Simulation summary

When a Ga atom (bonded to 5 O; 3.73 Å from the defect) at an O vacancy (charge 0; the missing O was bonded to 1 Ga and 3 Zn; nearest metals Ga at 1.6 Å, Zn at 1.8 Å, Zn at 2.5 Å, Zn at 2.7 Å and Ga at 3.6 Å) in gallium zinc oxide (amorphous, 1 Ga per 1 Zn) is calculated with r2SCAN meta-GGA (remark: such values missed their lab check; a learned potential made the glass), the quadrupole interaction constant C_Q of the ⁷¹Ga nucleus is 13.7 MHz and the EFG asymmetry parameter η is 0.71.

When a surface Si atom (bonded to 4 Ni and Si, and to Si of the adsorbate; 0.1 Å above the adsorbate-free surface's top heavy atom) beside intact adsorbed SiHCl3 on bare NiSi(010), in the setting Pnma, whose b is the shortest axis (coverage 0.89 per nm²) is calculated with r2SCAN on r2SCAN+rVV10 geometries (remark: the thin slab distorts; the surface is metastable, as it has a lower form; at best metastable, as a reacted form is lower), the Bader atomic charge q(Si) in the electronic ground state is 0.40 e and the Bader charge of Si with the core hole (hole charge included) is -0.65 e.

When an added Al atom (bonded to 5 O at 1.85 to 1.95 Å; 2.3 Å into the amorphous HfO2 from the electrode's outer plane) at Al on N's site (2.3 Å into the amorphous HfO2 from the electrode's outer plane) in a stack of amorphous HfO2 and amorphous SiO2 between TiN(001) electrodes with 1.7 more O per nm² is calculated with r2SCAN ΔSCF (remark: atoms' shifts narrowly missed their lab check; one small model of the interface; includes a wider rearrangement of the stack; atoms move off their sites; the oxide's binding energies are probably too high), the XPS binding energy of Al 2p with respect to the Fermi level, calibrated to a single experimental line is 75.56 eV.

When Bi2PdO4 [I4cm] (r2SCAN structure) is calculated with DFT (PBEsol) (remark: it has a gap, or nearly one, in some functional, so may be no metal), the ρ₀λ product along a (constant mean free path approximation) is 56.7 ×10⁻¹⁶ Ω m², the ρ₀λ product along c (constant mean free path approximation) is 47.8 ×10⁻¹⁶ Ω m² and the ratio λ/⟨σ⟩ of mean free path to direction-averaged conductivity (constant λ) is 53.4 ×10⁻¹⁶ Ω m².

When the extrinsic stacking fault on (1 1 1) with displacement vector 1/6[1 1 -2] on each of two planes in fcc Rh is calculated with LAK + Landauer transport (remark: the same calculation in r2SCAN missed its lab check), the Sharvin-corrected specific resistance is 0.0658 fΩ m², the average reflection probability R is 12.8 % and the areal Landauer conductance is 1.949 ×10¹⁵ S/m².

When N trapped at a vacancy of Si in IrSi [Pnma] (N next to 4 Ir, host Ir displaced off the lattice sites) is calculated with r2SCAN meta-GGA, the energy quantum of the softest of the three localised nitrogen vibrations with the host held fixed is 55 meV, the N vibrational energy ħω (middle of three modes, frozen host lattice) is 72 meV and the highest N vibrational frequency ħω in the rigid-lattice approximation is 88 meV.

We ran PBEsol ΔSCF on r2SCAN+rVV10 geometries on an O atom (in Cl3H2HfO3Sn; bonded to Sn and Hf; accepting an H bond from O) of the adsorbed product of the step Sn-O-H* + HfCl4 → Sn-O-HfCl3* + HCl (earlier: SnCl4 binds at O-H and loses Cl as HCl, then H2O replaces the grafted group's Cl with OH, releasing HCl (three times)) on α-cristobalite SiO2(101) with 4.9 single silanols per nm² (coverage 0.61 per nm²) (remark: its lab check passed, but had no case like this; the product may have lower forms) and found that its O 1s XPS peak position on a binding-energy scale zeroed at the adsorbate-free surface's vacuum level and calibrated with one measured line is 536.82 eV and its O 1s binding energy shift relative to the substrate peak is -1.12 eV.

When Gd/F co-substituted polar orthorhombic ZrO2, Gd at 6.25% of the cation sublattice and F at 3.12% of the anion sublattice (zero external stress, random alloy modelled by one Zr30Gd2O62F2 SQS) is calculated with DFT-LDA (remark: not checked against measurements), the cell parameter a is 5.232 Å, the cell parameter b is 5.042 Å and the unit-cell edge c is 5.060 Å.

When the reaction MoCl5 → MoCl4* + Cl* at a full inhibitor layer of aniline (bound by aniline + OH* → C6H6N* + H2O; 4.2 per nm²) on amorphous HfO2 with 6.7 OH/nm² (slab cell with a surface area of 1.19 nm²) is calculated with rev-vdW-DF2//r2SCAN+rVV10 (remark: not checked against measurements; an unconfirmed saddle; one patch of a glass that a learned potential made; the adsorbed precursor is ionized, so this holds only at about one per cell), the reaction barrier from the adsorbed state is 2.08 eV.

When Ga-site B at the (111) ISF in cubic GaAs (gallium arsenide) [#216] (defect charge 0, its bulk site taken as zero) is calculated with HSE06 on r2SCAN geometries (VASP) (remark: not checked against measurements), the site energy ΔE in a hexagonal (h) stacking environment, 0.4 Å from the centre of the planar defect towards the cation-terminated face is 0.035 eV, the segregation energy E_seg (negative if favourable) in locally hexagonal stacking, 2.9 Å from the fault centre on the anion-face side is 0.052 eV and the E_seg (cubic stacking, 3.7 Å from the fault midplane toward the cation face) is -0.009 eV.

When the gas-phase dissociative electron attachment e⁻ + Nb(O)Me → NbMe + O⁻ is calculated with r2SCAN-D4//ωB97X-D3(BJ) (remark: not checked against measurements), the 0 K thermochemical threshold energy is 6.13 eV.

When interstitial Cl in ferroelectric LiNbO3 [R3c] (with the pure elements as reservoirs) is calculated with rev-vdW-DF2 with HSE06 band edges (remark: a lower state may be missing; the guest may have taken a host atom's site; not checked against measurements), the formation energy for EF in the middle of the band gap is 3.31 eV and the equilibrium charge state for a mid-gap Fermi level is 1 e.

When the Sr + Ag system (two neutral atoms in free space) (lowest electronic state found, relative to the separated-atom limit) is calculated with scalar-relativistic MP2 (remark: not checked against measurements), the potential energy of interaction with the atoms 1.6 Å apart is 15.52 eV, the potential energy of interaction with the atoms 1.8 Å apart is 6.653 eV, the potential energy of interaction with the atoms 2 Å apart is 2.563 eV, the potential energy of interaction with the atoms 2.2 Å apart is 0.526 eV, the potential energy of interaction with the atoms 2.4 Å apart is -0.526 eV and the potential energy of interaction with the atoms 2.6 Å apart is -1.034 eV.

When ZrCl4/(2×2)-O/Ru(0001) with a quarter monolayer of hcp-site O (molecularly adsorbed at 0.99 per nm²) is calculated with rev-vdW-DF2, the length of the shortest adsorbate-to-surface Zr-Ru bond is 2.75 Å.

We ran r2SCAN meta-GGA on Ru self-diffusion along the coincidence interface of Ru(0001) with N-terminated WC-type TaN(0001) (16:13 coincidence cell, rotation angle 13.9°, TaN strained by 2.2% and 2.2%) (remark: this method missed its lab check; an idealized interface) and found that its Evf of Ru is 0.53 eV and its formation energy E_f of the Ru self-interstitial defect is 5.04 eV.

We ran HSE06 hybrid DFT on interstitial C in a stack of amorphous Al2O3 between Mo(110) electrodes with 6.2 more O per nm² (8.9×10¹³ cm⁻² in the outer plane of the electrode at interface 1) (remark: one site in one model) and found that its Q_Bader(C) is -1.47 e.

We ran PBE0-D3(BJ) on the gas-phase reaction Al(Me-amd)Cl2 → Al(CH3)Cl2 + CH3NCNCH3 (Me-amd: N,N'-dimethylacetamidinate) (remark: not checked against measurements) and found that its molar reaction enthalpy at 298 K is 285.8 kJ mol⁻¹ and its reaction entropy change, ΔSr, at 298 K and 1 bar is 194 J/(mol K).

We ran r2SCAN meta-GGA on Au on Si's site next to interstitial O in diamond cubic Si [Fd-3m] (charge -1, Cs symmetry, local vibrational mode: the 2nd highest of 2, mostly of atoms other than the defect's O) and found that its Δω_harm (¹⁶O → ¹⁸O at the defect O) is -0.7 cm-1.

When the gas-phase reaction MoOCl4 + cyclo[OSiH2OSiH2] → MoO(OSiH2OSiH2Cl)Cl3 (second reactant: a molecular model of a siloxane ring of two Si; surface modeled: silica) is calculated with transition-state theory with Eckart tunneling on ωB97M-V//ωB97X-D3(BJ) (remark: not checked against measurements; overstated, as the saddle lies below the reactants), the log10 of the per-collision reaction probability at 100 °C in the high-pressure limit is -1.6, the log10 of the per-collision reaction probability at 200 °C in the high-pressure limit is -2.3, the log10 of the per-collision reaction probability at 300 °C in the high-pressure limit is -2.8 and the log10 of the per-collision reaction probability at 400 °C in the high-pressure limit is -3.1.

We ran r2SCAN with semicore states on a Zn atom (bonded to 4 O at 1.96 to 2.04 Å) in InGaZnO4 (amorphous, low density, 4.75 g/cm³) (melt-quench model no. 7, without defects) (remark: such values missed their lab check; a learned potential made the glass) and found that its ⁶⁷Zn quadrupole coupling C_Q (eQV_zz/h) is -13.1 MHz.

When the gas-phase ion-pair formation e⁻ + AlHBr → AlH⁺ + Br⁻ + e⁻ is calculated with B2GP-PLYP-D3(BJ)//ωB97X-D3(BJ) (remark: not checked against measurements), the 0 K thermochemical threshold energy is 7.87 eV.

When lutetium-doped ZrO2, monoclinic P21/c polymorph, 6.25% cation-site substitution, 1.56% of O sites vacant as compensation (in-plane lattice fixed to the polar phase's (001) plane at -2% biaxial strain, most stable orientation of this phase, one Zr30Lu2O63 special quasirandom structure) is calculated with r2SCAN meta-GGA (remark: not checked against measurements), the direction-averaged clamped-strain static permittivity is 18.7, the static permittivity normal to the film at fixed strain, with its long axis along the film's normal and its twofold axis in the film's plane is 16.1, the average high-frequency dielectric constant ε∞ is 4.81, the lowest eigenvalue of the clamped static dielectric tensor is 15.8, the intermediate principal static κ at fixed strain is 19.8 and the highest principal component of the static clamped-strain permittivity is 20.5.

When the reaction H* + H* → H2(g) (recombinative desorption) at two bonded surface atoms (Ge-H and Ge-H) on hydrogen-covered silicon (110) surface (lateral cell area of 1.25 nm²) is calculated with r2SCAN+rVV10 (remark: this method missed its lab check on barriers; a higher saddle may lie on the way; other bonds change too; the surface rearranged as it relaxed), the reaction barrier is 2.49 eV and the reverse barrier height with respect to the products in their adsorbed state is 1.01 eV.

We ran r2SCAN meta-GGA on the W-C pair (W on Cu's site and interstitial C) in Cu [Fm-3m] (108-site supercell) (remark: not checked against measurements) and found that its binding energy Eb in the most energetically favorable arrangement identified (positive values indicate attraction) is 1.232 eV.